We ran r²SCAN on the Ce-Cu-Ga compound CeCuGa₃ in I4mm and found that its partial DOS of Ce 5d states at E_F per eV and Ce atom is 0.47, its partial DOS of Ce 4f states at E_F per eV and Ce atom is 0.83, its partial DOS of Cu 3d states at E_F per eV and Cu atom is 0.076, its partial DOS of Ga 4s states at E_F per eV and Ga atom is 0.032 and its partial DOS of Ga 4p states at E_F per eV and Ga atom is 0.19.

When In5Ga5Sn in P-6m2 is calculated with r²SCAN, the partial DOS of In 5s states at E_F per eV and In atom is 0.13, the partial DOS of In 5p states at E_F per eV and In atom is 0.30, the partial DOS of Ga 4s states at E_F per eV and Ga atom is 0.11, the partial DOS of Ga 4p states at E_F per eV and Ga atom is 0.29, the partial DOS of Sn 5s states at E_F per eV and Sn atom is 0.10 and the partial DOS of Sn 5p states at E_F per eV and Sn atom is 0.42.

We ran r²SCAN on ErCoC2 in Amm2 and found that its partial DOS of Er 5d states at E_F per eV and Er atom is 0.24, its partial DOS of Co 3d states at E_F per eV and Co atom is 0.81 and its partial DOS of C 2p states at E_F per eV and C atom is 0.13.

When Ta4Nb3Au2 in C2/m is calculated with r²SCAN, the partial DOS of Ta 5d states at E_F per eV and Ta atom is 0.79, the partial DOS of Nb 4d states at E_F per eV and Nb atom is 0.96 and the partial DOS of Au 5d states at E_F per eV and Au atom is 0.20.

When the V-W-Mo compound V₆WMo₃ in P2₁/m is calculated with r²SCAN, the partial DOS of V 3d states at E_F per eV and V atom is 0.87, the partial DOS of W 5d states at E_F per eV and W atom is 0.47 and the partial DOS of Mo 4d states at E_F per eV and Mo atom is 0.47.

When Cu3Al in Pm-3n is calculated with r²SCAN, the partial DOS of Cu 3d states at E_F per eV and Cu atom is 0.086 and the partial DOS of Al 3p states at E_F per eV and Al atom is 0.44.

When the Ni-Ir compound NiIr in P6̄m2 is calculated with r²SCAN, the partial DOS of Ni 3d states at E_F per eV and Ni atom is 1.41 and the partial DOS of Ir 5d states at E_F per eV and Ir atom is 0.79.

We ran r²SCAN on the Cu-Au-Zn compound CuAu₁₂Zn₇ in R3̄ and found that its partial DOS of Cu 3d states at E_F per eV and Cu atom is 0.097, its partial DOS of Au 5d states at E_F per eV and Au atom is 0.062 and its partial DOS of Zn 3d states at E_F per eV and Zn atom is 0.005.

When Sc₈CP₃S₄ in R3̄m is calculated with r²SCAN, the partial DOS of Sc 3d states at E_F per eV and Sc atom is 0.55, the partial DOS of C 2p states at E_F per eV and C atom is 0.059, the partial DOS of P 3p states at E_F per eV and P atom is 0.074 and the partial DOS of S 3p states at E_F per eV and S atom is 0.064.

We ran r²SCAN on the scandium indium silicide Sc₂InSi in Amm2 and found that its partial DOS of Sc 3d states at E_F per eV and Sc atom is 1.00, its partial DOS of In 5s states at E_F per eV and In atom is 0.011, its partial DOS of In 5p states at E_F per eV and In atom is 0.31 and its partial DOS of Si 3p states at E_F per eV and Si atom is 0.17.

When the Am-Pd-Au compound Am₄Pd₃Au in Pmm2 is calculated with r²SCAN, the partial DOS of Am 6d states at E_F per eV and Am atom is 0.39, the partial DOS of Am 5f states at E_F per eV and Am atom is 0.54, the partial DOS of Pd 4d states at E_F per eV and Pd atom is 0.12 and the partial DOS of Au 5d states at E_F per eV and Au atom is 0.043.

We ran r²SCAN on the cesium lead fluoride Cs₂PbF₅ in Immm and found that its partial DOS of Pb 6s states at E_F per eV and Pb atom is 0.46, its partial DOS of Pb 6p states at E_F per eV and Pb atom is 0.023 and its partial DOS of F 2p states at E_F per eV and F atom is 0.12.